Calculated properties

Calculations on TcSb [No. 194] with r2SCAN, Reuss's bound at 300 K yield a Reuss bulk modulus at 300 K by r2SCAN of 150 GPa.